Simulation summary

Within DD-RSH-CAM, substitutional Sn on the Al site in InAl₃As₄ in P-43m, No. 215 (chemically ordered alloy) (remark: a lower state may be missing; a charge may not be stable; this method missed its lab check on levels) is found to have a zero-phonon energy for hole capture at a centre of charge 0 of 2.01 eV, a relaxation energy for hole capture in charge state 0 of 0.21 eV, a mean energy of the phonons coupled to hole capture by a centre of charge 0 of 28 meV, a lower-bound Huang-Rhys factor for capture of a hole by the defect with charge 0 of 7.3, a classical barrier ΔE_b for non-radiative hole capture in the 0 charge state of 3.92 eV and a PL peak position for radiative hole capture by the 0 charge state of 1.80 eV. Within ωB97X-D3(BJ), the gas-phase protolysis MoO2Br2 + PH3 → MoO2(PH2)Br + HBr is found to have a newly formed H–Br bond distance in product 2 of 1.42 Å and a Mayer's bond order for the new hydrogen-bromine bond in the second-listed product of 0.99.